First-principles data

formula; space group; case; functional; cell parameter a [angstrom]; lattice parameter c [angstrom]; crystal density [g cm⁻³]; mean distance to the closest neighbouring atom [angstrom]; minimum first-shell distance around S [angstrom]; longest S–neighbour distance in the first coordination sphere [angstrom]
BeGeS3; #160; -1.6% biaxial strain in the (0001) plane; PBE+D3(BJ); 3.368; 27.64; 3.263; 2.217; 1.944; 2.400